* RuO2(110)-supported Ir_2 cluster (bare support), energetically preferred flat adsorption geometry: GGA-PBEsol (remark: the slab's magnetism may be an artefact) shortest Ir-Ir bond length in the cluster 2.25 Å, nearest-neighbour distance to surface O 1.93 Å, sum of the Bader charges of the cluster atoms 0.66 e, total Hirshfeld spin moment of the cluster 0.0 μ_B, metal–support adhesion energy of the whole cluster, with the free cluster held in its adsorbed shape (positive if bound) 5.82 eV
* α-quartz SiO2 [No. 154], S-for-O substitution, spin-polarized, total moment 0 μB at charge state +2 and 1 μB at charge state +1: DD-r2SCAN (remark: it has rearranged away from the named sites; the same atoms are lower as another defect; a lower electronic state was found; one vibration describes it poorly; such barriers missed their lab check, and real ones can be far lower) Marcus-theory energy barrier to electron capture, initial charge +2 2.45 eV, classical barrier for hole capture at charge state +1 (configuration-coordinate diagram) 0.43 eV, ΔEb for h⁺ capture (Marcus), initial charge state +1 0.27 eV
* gaseous SeMe, name: methylselenium: ωB97M-V//ωB97X-D3(BJ) Se 4p contribution to the orbital occupied by the extra electron at the optimized anion geometry 95 %, excess-electron orbital RMS radius (optimised anion) 1.6 Å
* Zr⁺ + S⁻ ion-pair channel in gas-phase electron–ZrS collisions: ωB97M-V//ωB97X-D3(BJ) (remark: not checked against measurements; a ground state's spin is unsure; spin-contaminated; an atom's spin-orbit lowering may be too small) thermochemical onset at 0 K 9.88 eV
* amorphous InGaZnO_x (In/Ga/Zn molar ratio 2/1/1), O atom (neighbours Zn at 1.89 Å (which has 3 O), Zn at 2.01 Å (4 O), In at 2.11 Å (5 O), In at 2.27 Å (6 O); 2.7 Å from the defect) at an O vacancy (charge +1; the missing O was bonded to 2 In and 2 Zn; nearest metals Zn at 2.2 Å, In at 2.2 Å, In at 2.3 Å, Zn at 2.5 Å and Zn at 3.5 Å): r²SCAN (remark: a learned potential made the glass; it may ionize in a larger cell; this form is never the stable one in HSE06) integrated s spin density within the atom's PAW sphere 0.006 electrons, p spin population ρp inside the atom's PAW sphere 0.031 electrons
* α-PbO2-structured TiO2 with 1 Mg_Ti and 2 Ta_Ti substitutions in 8 formula units, most stable arrangement identified, P1 cell fully relaxed at 0 GPa: r2SCAN+rVV10 (remark: not checked against measurements; the α-PbO2-type cell's phonons weren't tested) shortest cell length 4.592 Å, intermediate unit-cell dimension 4.944 Å, longest lattice parameter 5.560 Å, unit-cell volume per formula unit (V/Z) 31.55 Å3, maximum deviation of the atoms from their ideal crystallographic positions 0.11 Å
* wurtzite ZnO, vanadium-for-Zn substitution, charge +2, spin 1/2, about Cs symmetry, nucleus: Zn with 4 O at 1.94 to 2.10 Å, 3.28 Å from the atom with the most spin, mean of 4 alike: r2SCAN on HSE06 geometries (remark: the isotropic part lacks core polarization) isotropic part of the zinc-67 hyperfine coupling 6.79 MHz, ⁶⁷Zn anisotropic hyperfine constant b (A∥ = a + 2b) 0.33 MHz
* gaseous Ta(SiMe3)Cl4, name: tetrachloro(trimethylsilyl)tantalum: binary-encounter-Bethe (BEB) theory on Hartree-Fock orbitals with an ωB97M-V threshold (remark: not checked against measurements; Hartree-Fock's electronic state may differ from DFT's) Maxwellian-averaged ionization rate coefficient at an electron temperature of 2 eV 5e-16 m³/s, Maxwellian-averaged ionization rate coefficient at an electron temperature of 3 eV 4.5e-15 m³/s, Maxwellian-averaged ionization rate coefficient at an electron temperature of 5 eV 3.3e-14 m³/s, Maxwellian-averaged ionization rate coefficient at an electron temperature of 10 eV 1.8e-13 m³/s
* amorphous InGaZnO_x (In/Ga/Zn molar ratio 1/3/2), O atom (bonded to 1 In, 1 Ga and 2 Zn; 2.97 Å from the defect) at an O vacancy (charge 0; the missing O was bonded to 1 Ga and 3 Zn; nearest metals Zn at 1.4 Å, Ga at 1.6 Å, Zn at 2.0 Å, Zn at 2.0 Å and Ga at 3.1 Å): LAK on r2SCAN geometries (remark: such values missed their lab check; a learned potential made the glass) ¹⁷O quadrupole coupling constant (C_Q) -2.69 MHz
* wurtzite Al0.67Sc0.33N with Ga on 8.33% of the cation sites, (0001) film at 0% biaxial strain, one quasi-random Al28Sc16Ga4N48 cell: r²SCAN (remark: not checked against measurements) ε⊥^S (static, E ⊥ c) 9.62, ε∥(0) for E ∥ c at fixed strain 13.04
* AlCl⁺ + SH dissociation channel of isolated AlCl(SH)⁺: ωB97M-V//ωB97X-D3(BJ) (remark: not checked against measurements) reaction energy for dissociation at 0 K 3.76 eV
* low-density a-InGaZnO4 (ρ = 4.75 g/cm³), O atom (bonded to 2 In and 1 Zn; 3.18 Å from the defect) at an O vacancy holding one H (charge -1; as H on metal; the missing O was bonded to 1 In, 1 Ga and 1 Zn; nearest metals Zn at 1.6 Å, Ga at 2.0 Å, In at 2.5 Å, Ga at 3.2 Å and Zn at 3.7 Å): r²SCAN (remark: such values missed their lab check; a learned potential made the glass; metals trap two of the electrons, and in HSE06 such forms are almost never as stable as charge +1) ¹⁷O quadrupole coupling constant (C_Q) 5.63 MHz, quadrupolar asymmetry parameter ηQ 0.42
* the gas-phase dissociation AlH3(NCMe) → AlH3 + MeCN, NCMe: acetonitrile: CCSD(T)//ωB97X-D3(BJ) (remark: not checked against measurements) D_0 0.86 eV
* bare Cu(111), ordered monolayer of the phosphonic acid C6H2F5O3P (R-PO(OH)2 → RPO3H* + ½ H2, R = pentafluorophenyl), 3.04 molecules per nm², 1 per cell: BEEF-vdW on rev-vdW-DF2 geometries (remark: this kind of calculation missed its lab check; such changes were mostly too negative) work function change upon coating 0.11 eV
* bare W(110), reaction WOCl4 → WOCl3* + Cl* at a full inhibitor layer of butanethiol (bound by BuSH → C4H9* + S* + ½ H2; 2.7 per nm²), 1.48 nm² cell: rev-vdW-DF2//r2SCAN+rVV10 (remark: not checked against measurements; the inhibitors move aside, over an unknown barrier) ΔE, separated reactants → adsorbed products -2.12 eV
* amorphous GeS2, reaction Ge-S + HF → Ge-F + H-S of one molecule with one Ge-S bond, at one 2.35 Å bond picked for a low transition state, with the attacked Ge bonded to 2 S, and the leaving S to 2 Ge at an angle of 83° to the bond: r2SCAN on r2SCAN+rVV10 geometries (remark: not checked against measurements; a learned potential made the glass) reactant complex energy with respect to the isolated molecule and the empty glass -0.15 eV